Relaxed structures from a DFT study of cyclo[C(CH2CH3)(SiH2)CHCHCHCH] adsorbed on Co/Si-terminated CoSi2(110)

They can include metastable forms and reference structures, such as a clean host or a free molecule. Learned potentials proposed many of the starting structures, and made any amorphous part.

A slab (C7Co30H11Si61), relaxed in rev-vdW-DF2 with the first 54 atoms held:
109
Lattice="11.3475 0 0 -3.7825 10.6985 0 0 0 27.5" pbc="T T F"
Co 0 0 6
Si 6.935 0.446 6
Si 9.456 1.337 6
Co 5.043 1.783 6
Si 0.63 2.229 6
Si 3.152 3.12 6
Co -1.261 3.566 6
Si 5.674 4.012 6
Si 8.195 4.904 6
Co 3.783 5.349 6
Si -0.63 5.795 6
Si 1.891 6.687 6
Co -2.522 7.132 6
Si 4.413 7.578 6
Si 6.935 8.47 6
Co 2.522 8.915 6
Si -1.891 9.361 6
Si 0.63 10.253 6
Si 1.261 0.446 7.891
Co 8.195 0.892 7.891
Si 3.783 1.337 7.891
Si 6.304 2.229 7.891
Co 1.891 2.675 7.891
Si 8.826 3.12 7.891
Si 0 4.012 7.891
Co 6.935 4.458 7.891
Si 2.522 4.904 7.891
Si 5.043 5.795 7.891
Co 0.63 6.241 7.891
Si 7.565 6.687 7.891
Si -1.261 7.578 7.891
Co 5.674 8.024 7.891
Si 1.261 8.47 7.891
Si 3.782 9.361 7.891
Co -0.63 9.807 7.891
Si 6.304 10.253 7.891
Co 0 0 9.783
Si 6.935 0.446 9.783
Si 9.456 1.337 9.783
Co 5.043 1.783 9.783
Si 0.63 2.229 9.783
Si 3.152 3.12 9.783
Co -1.261 3.566 9.783
Si 5.674 4.012 9.783
Si 8.195 4.904 9.783
Co 3.783 5.349 9.783
Si -0.63 5.795 9.783
Si 1.891 6.687 9.783
Co -2.522 7.132 9.783
Si 4.413 7.578 9.783
Si 6.935 8.47 9.783
Co 2.522 8.915 9.783
Si -1.891 9.361 9.783
Si 0.63 10.253 9.783
Co 8.154 0.895 11.598
Co 1.899 2.682 11.586
Co 6.968 4.461 11.608
Co 5.686 8.019 11.624
Si 1.242 0.467 11.708
Si 3.783 1.344 11.72
Si 6.293 2.254 11.672
Si 8.833 3.099 11.686
Si -0.003 3.992 11.685
Si 2.554 4.883 11.685
Si 5.069 5.775 11.669
Co 0.645 6.238 11.697
Si 7.56 6.685 11.659
Si -1.257 7.579 11.699
Si 3.781 9.352 11.674
Si 6.244 10.261 11.655
Si 1.294 8.471 11.758
Co -0.623 9.809 11.789
Co 11.115 0.216 13.499
Si 6.866 0.519 13.544
Co 5.04 1.959 13.53
Co 3.878 5.236 13.548
Si -0.705 5.697 13.496
Co 8.764 7.088 13.492
Si 4.481 7.482 13.515
Si -2.119 9.417 13.517
Si 0.766 2.302 13.555
Si 3.035 3.066 13.59
Co 10.108 3.393 13.562
Si 5.893 4.103 13.618
Si 8.234 4.818 13.589
Si 1.932 6.585 13.575
Si 6.882 8.566 13.569
Co 2.662 8.936 13.616
Si 9.114 1.305 13.695
Si 0.705 10.293 13.656
H 2.952 9.185 15.145
C -1.596 9.788 15.348
Si 1.899 7.919 15.516
C -0.072 10.046 15.454
H -2.2 10.647 15.691
H 3.894 0.322 15.938
C -1.84 8.544 16.143
H -2.834 8.114 16.279
C 0.494 8.903 16.369
H 2.755 7.232 16.538
C -0.702 8.037 16.645
H 5.898 0.5 16.896
H -0.632 7.119 17.234
H 3.175 9.833 17.303
C 2.27 10.378 17.613
C 1.047 9.465 17.714
H 0.213 10.016 18.184
H 1.273 8.618 18.385
H 6.267 0.133 18.591

A slab (C7Co30H11Si61), relaxed in rev-vdW-DF2 with the first 54 atoms held:
109
Lattice="11.3475 0 0 -3.7825 10.6985 0 0 0 27.5" pbc="T T F"
Co 0 0 6
Si 6.935 0.446 6
Si 9.456 1.337 6
Co 5.043 1.783 6
Si 0.63 2.229 6
Si 3.152 3.12 6
Co -1.261 3.566 6
Si 5.674 4.012 6
Si 8.195 4.904 6
Co 3.783 5.349 6
Si -0.63 5.795 6
Si 1.891 6.687 6
Co -2.522 7.132 6
Si 4.413 7.578 6
Si 6.935 8.47 6
Co 2.522 8.915 6
Si -1.891 9.361 6
Si 0.63 10.253 6
Si 1.261 0.446 7.891
Co 8.195 0.892 7.891
Si 3.783 1.337 7.891
Si 6.304 2.229 7.891
Co 1.891 2.675 7.891
Si 8.826 3.12 7.891
Si 0 4.012 7.891
Co 6.935 4.458 7.891
Si 2.522 4.904 7.891
Si 5.043 5.795 7.891
Co 0.63 6.241 7.891
Si 7.565 6.687 7.891
Si -1.261 7.578 7.891
Co 5.674 8.024 7.891
Si 1.261 8.47 7.891
Si 3.782 9.361 7.891
Co -0.63 9.807 7.891
Si 6.304 10.253 7.891
Co 0 0 9.783
Si 6.935 0.446 9.783
Si 9.456 1.337 9.783
Co 5.043 1.783 9.783
Si 0.63 2.229 9.783
Si 3.152 3.12 9.783
Co -1.261 3.566 9.783
Si 5.674 4.012 9.783
Si 8.195 4.904 9.783
Co 3.783 5.349 9.783
Si -0.63 5.795 9.783
Si 1.891 6.687 9.783
Co -2.522 7.132 9.783
Si 4.413 7.578 9.783
Si 6.935 8.47 9.783
Co 2.522 8.915 9.783
Si -1.891 9.361 9.783
Si 0.63 10.253 9.783
Si 1.237 0.487 11.635
Co 8.165 0.88 11.591
Co 1.924 2.679 11.607
Co 5.681 8.037 11.617
Si 3.804 1.343 11.693
Si 6.303 2.242 11.687
Si 8.858 3.088 11.703
Si -0.003 3.937 11.714
Co 6.993 4.486 11.672
Si 2.549 4.898 11.698
Si 5.061 5.804 11.681
Si 7.583 6.752 11.743
Si 1.247 8.457 11.677
Si 3.768 9.35 11.69
Co -0.653 9.79 11.667
Si 6.29 10.266 11.655
Co 0.565 6.197 11.783
Si -1.301 7.554 11.773
Si 2.014 6.707 13.437
Si -2.035 9.476 13.411
Co 11.278 0.122 13.528
Si 5.717 4.017 13.526
Si 8.178 4.919 13.529
Co 2.518 8.911 13.548
Si 0.662 10.284 13.494
Si 6.948 0.458 13.568
Si 9.239 1.151 13.598
Co 5.056 1.807 13.556
Si 0.863 2.227 13.594
Si 3.144 3.123 13.567
Co 10.176 3.265 13.649
Co 3.839 5.355 13.566
Si -0.679 5.593 13.61
Si 4.486 7.613 13.575
Si 6.831 8.559 13.572
Co 8.79 7.224 13.825
H -0.901 3.18 15.237
H -0.245 8.309 15.23
C -1.013 7.542 15.353
Si 8.914 3.812 15.453
C -0.655 6.085 15.502
C -2.34 7.793 15.793
C 8.384 6.528 15.91
H 0.299 5.884 16.014
H -2.773 8.766 16.02
C -1.902 5.482 16.227
H 7.344 6.398 16.22
H 8.137 2.926 16.37
H 0.309 4.491 17.724
C -1.682 5.404 17.757
H -1.016 3.326 17.924
H -1.357 6.4 18.112
C -0.676 4.339 18.191
H 8.692 5.207 18.24
H -0.534 4.361 19.281

A slab (C7Co30H11Si61), relaxed in rev-vdW-DF2 with the first 54 atoms held:
109
Lattice="11.3475 0 0 -3.7825 10.6985 0 0 0 27.5" pbc="T T F"
Co 0 0 6
Si 6.935 0.446 6
Si 9.456 1.337 6
Co 5.043 1.783 6
Si 0.63 2.229 6
Si 3.152 3.12 6
Co -1.261 3.566 6
Si 5.674 4.012 6
Si 8.195 4.904 6
Co 3.783 5.349 6
Si -0.63 5.795 6
Si 1.891 6.687 6
Co -2.522 7.132 6
Si 4.413 7.578 6
Si 6.935 8.47 6
Co 2.522 8.915 6
Si -1.891 9.361 6
Si 0.63 10.253 6
Si 1.261 0.446 7.891
Co 8.195 0.892 7.891
Si 3.783 1.337 7.891
Si 6.304 2.229 7.891
Co 1.891 2.675 7.891
Si 8.826 3.12 7.891
Si 0 4.012 7.891
Co 6.935 4.458 7.891
Si 2.522 4.904 7.891
Si 5.043 5.795 7.891
Co 0.63 6.241 7.891
Si 7.565 6.687 7.891
Si -1.261 7.578 7.891
Co 5.674 8.024 7.891
Si 1.261 8.47 7.891
Si 3.782 9.361 7.891
Co -0.63 9.807 7.891
Si 6.304 10.253 7.891
Co 0 0 9.783
Si 6.935 0.446 9.783
Si 9.456 1.337 9.783
Co 5.043 1.783 9.783
Si 0.63 2.229 9.783
Si 3.152 3.12 9.783
Co -1.261 3.566 9.783
Si 5.674 4.012 9.783
Si 8.195 4.904 9.783
Co 3.783 5.349 9.783
Si -0.63 5.795 9.783
Si 1.891 6.687 9.783
Co -2.522 7.132 9.783
Si 4.413 7.578 9.783
Si 6.935 8.47 9.783
Co 2.522 8.915 9.783
Si -1.891 9.361 9.783
Si 0.63 10.253 9.783
Co 8.177 0.896 11.635
Co 1.911 2.678 11.601
Co 0.656 6.228 11.622
Co -0.648 9.805 11.617
Si 1.253 0.467 11.661
Si 3.787 1.327 11.679
Si 6.293 2.22 11.665
Si 8.823 3.112 11.678
Si 0.017 3.994 11.665
Co 6.941 4.496 11.73
Si 2.555 4.898 11.732
Si 5.001 5.802 11.719
Si -1.234 7.571 11.674
Si 1.24 8.467 11.665
Si 3.78 9.368 11.67
Si 6.294 10.265 11.67
Si 7.66 6.719 11.83
Co 5.718 8.012 11.76
Si 5.598 3.913 13.407
Co -0.008 0.044 13.502
Si 6.892 0.435 13.493
Si 9.44 1.334 13.533
Si 0.659 2.245 13.535
Co -1.245 3.548 13.509
Si -0.541 5.715 13.518
Si 4.312 7.611 13.491
Co 2.451 8.91 13.504
Si -1.901 9.447 13.508
Co 5.016 1.761 13.558
Si 3.052 3.021 13.573
Si 8.207 4.908 13.631
Si 1.858 6.659 13.57
Si 0.57 10.235 13.553
Co 3.769 5.218 13.703
Co -2.274 7.181 13.694
Si 6.978 8.511 13.654
H 3.831 5.024 15.302
Si 4.77 6.407 15.406
C 7.753 5.482 15.479
C 7.122 7.861 15.539
C 8.975 6.37 15.642
C -2.728 7.726 15.669
C 6.605 6.441 15.939
H -1.43 5.99 16.039
H 7.789 4.575 16.102
H -2.093 8.502 16.097
H 6.682 8.647 16.177
H 4.006 6.981 16.56
C 6.583 6.37 17.502
H 6.581 4.187 17.742
H 4.965 4.92 17.769
H 7.612 6.523 17.873
H 5.987 7.218 17.879
C 6.015 5.07 18.07
H 6.038 5.087 19.169

A slab (C7Co30H11Si61), relaxed in rev-vdW-DF2 with the first 54 atoms held:
109
Lattice="11.3475 0 0 -3.7825 10.6985 0 0 0 27.5" pbc="T T F"
Co 0 0 6
Si 6.935 0.446 6
Si 9.456 1.337 6
Co 5.043 1.783 6
Si 0.63 2.229 6
Si 3.152 3.12 6
Co -1.261 3.566 6
Si 5.674 4.012 6
Si 8.195 4.904 6
Co 3.783 5.349 6
Si -0.63 5.795 6
Si 1.891 6.687 6
Co -2.522 7.132 6
Si 4.413 7.578 6
Si 6.935 8.47 6
Co 2.522 8.915 6
Si -1.891 9.361 6
Si 0.63 10.253 6
Si 1.261 0.446 7.891
Co 8.195 0.892 7.891
Si 3.783 1.337 7.891
Si 6.304 2.229 7.891
Co 1.891 2.675 7.891
Si 8.826 3.12 7.891
Si 0 4.012 7.891
Co 6.935 4.458 7.891
Si 2.522 4.904 7.891
Si 5.043 5.795 7.891
Co 0.63 6.241 7.891
Si 7.565 6.687 7.891
Si -1.261 7.578 7.891
Co 5.674 8.024 7.891
Si 1.261 8.47 7.891
Si 3.782 9.361 7.891
Co -0.63 9.807 7.891
Si 6.304 10.253 7.891
Co 0 0 9.783
Si 6.935 0.446 9.783
Si 9.456 1.337 9.783
Co 5.043 1.783 9.783
Si 0.63 2.229 9.783
Si 3.152 3.12 9.783
Co -1.261 3.566 9.783
Si 5.674 4.012 9.783
Si 8.195 4.904 9.783
Co 3.783 5.349 9.783
Si -0.63 5.795 9.783
Si 1.891 6.687 9.783
Co -2.522 7.132 9.783
Si 4.413 7.578 9.783
Si 6.935 8.47 9.783
Co 2.522 8.915 9.783
Si -1.891 9.361 9.783
Si 0.63 10.253 9.783
Co 8.14 0.862 11.632
Co 1.867 2.652 11.592
Co 6.978 4.469 11.609
Si 5.121 5.804 11.613
Co 5.631 8.049 11.614
Si 1.214 0.468 11.67
Si 3.784 1.367 11.663
Si 6.306 2.253 11.683
Si 8.837 3.092 11.683
Si -0.004 4.016 11.714
Si 2.553 4.828 11.651
Si 7.573 6.732 11.71
Si 1.259 8.471 11.705
Co -0.62 9.819 11.673
Si 6.263 10.268 11.667
Co 0.67 6.243 11.799
Si -1.277 7.572 11.759
Si 3.699 9.335 11.784
Co 4.072 5.047 13.435
Co 11.237 0.083 13.526
Co 10.09 3.506 13.538
Si 8.273 4.911 13.55
Si 2.224 6.458 13.472
Si 4.504 7.455 13.548
Si 6.815 8.539 13.549
Si -1.961 9.517 13.472
Si 0.641 10.378 13.504
Si 6.896 0.487 13.608
Si 9.283 1.309 13.589
Co 5.019 1.956 13.556
Si 0.681 2.279 13.581
Si 2.992 3.007 13.559
Si 6.084 4.008 13.744
Si -0.641 5.861 13.698
Co 8.721 7.181 13.656
Co 2.38 8.845 13.721
C 1.757 6.353 15.316
H 8.662 6.991 15.254
C 0.22 6.369 15.433
Si -1.793 8.388 15.453
C 2.234 7.765 15.585
C 1.136 8.623 15.722
H 2.27 5.563 15.879
C -0.101 7.772 16.038
H 3.225 7.975 15.992
H -0.131 5.577 16.113
H 1.234 9.604 16.193
H -2.597 9.044 16.529
C -0.114 7.689 17.602
H -1.138 5.767 17.88
H 0.876 7.317 17.925
H -2.218 7.175 17.967
H -0.203 8.715 18
C -1.209 6.813 18.213
H -1.118 6.813 19.308

A slab (C7Co30H11Si61), relaxed in rev-vdW-DF2 with the first 54 atoms held:
109
Lattice="11.3475 0 0 -3.7825 10.6985 0 0 0 27.5" pbc="T T F"
Co 0 0 6
Si 6.935 0.446 6
Si 9.456 1.337 6
Co 5.043 1.783 6
Si 0.63 2.229 6
Si 3.152 3.12 6
Co -1.261 3.566 6
Si 5.674 4.012 6
Si 8.195 4.904 6
Co 3.783 5.349 6
Si -0.63 5.795 6
Si 1.891 6.687 6
Co -2.522 7.132 6
Si 4.413 7.578 6
Si 6.935 8.47 6
Co 2.522 8.915 6
Si -1.891 9.361 6
Si 0.63 10.253 6
Si 1.261 0.446 7.891
Co 8.195 0.892 7.891
Si 3.783 1.337 7.891
Si 6.304 2.229 7.891
Co 1.891 2.675 7.891
Si 8.826 3.12 7.891
Si 0 4.012 7.891
Co 6.935 4.458 7.891
Si 2.522 4.904 7.891
Si 5.043 5.795 7.891
Co 0.63 6.241 7.891
Si 7.565 6.687 7.891
Si -1.261 7.578 7.891
Co 5.674 8.024 7.891
Si 1.261 8.47 7.891
Si 3.782 9.361 7.891
Co -0.63 9.807 7.891
Si 6.304 10.253 7.891
Co 0 0 9.783
Si 6.935 0.446 9.783
Si 9.456 1.337 9.783
Co 5.043 1.783 9.783
Si 0.63 2.229 9.783
Si 3.152 3.12 9.783
Co -1.261 3.566 9.783
Si 5.674 4.012 9.783
Si 8.195 4.904 9.783
Co 3.783 5.349 9.783
Si -0.63 5.795 9.783
Si 1.891 6.687 9.783
Co -2.522 7.132 9.783
Si 4.413 7.578 9.783
Si 6.935 8.47 9.783
Co 2.522 8.915 9.783
Si -1.891 9.361 9.783
Si 0.63 10.253 9.783
Co 8.174 0.891 11.587
Co 1.891 2.685 11.59
Co 6.975 4.461 11.599
Si 1.208 8.483 11.628
Si 1.233 0.475 11.688
Si 3.781 1.357 11.678
Si 6.294 2.243 11.677
Si 8.844 3.098 11.704
Si -0.004 3.976 11.697
Si 2.569 4.901 11.729
Si 5.073 5.762 11.701
Co 0.655 6.218 11.713
Si 7.584 6.688 11.716
Si -1.244 7.581 11.662
Co 5.686 8.016 11.746
Si 3.776 9.36 11.682
Co -0.672 9.824 11.666
Si 6.277 10.259 11.716
Co -0.064 0.211 13.535
Si 6.863 0.495 13.496
Co 5.02 1.887 13.547
Si -0.655 5.659 13.539
Co -2.426 7.116 13.514
Si 4.283 7.512 13.459
Co 2.396 8.952 13.45
Si 9.205 1.239 13.624
Si 0.807 2.322 13.636
Si 3.052 3.018 13.574
Co 10.128 3.389 13.578
Si 5.897 4.032 13.568
Si 8.25 4.85 13.571
Co 3.896 5.165 13.625
Si 1.879 6.693 13.632
Si 7.006 8.526 13.617
Si -1.993 9.428 13.572
Si 0.584 10.351 13.553
H 4.261 4.952 15.149
C 4.623 8.223 15.234
H 4.122 9.207 15.29
C 6.158 8.364 15.389
Si 2.965 5.922 15.587
H 6.451 9.315 15.879
C 6.492 7.2 16.275
C 4.106 7.287 16.367
H 7.518 6.897 16.494
H 2.233 5.063 16.569
C 5.397 6.635 16.814
H 2.515 8.585 17.056
H 5.427 5.802 17.52
C 3.412 8.102 17.485
H 4.098 8.921 17.772
H 2.308 6.508 18.505
C 3.027 7.308 18.732
H 3.908 6.847 19.202
H 2.562 7.968 19.478
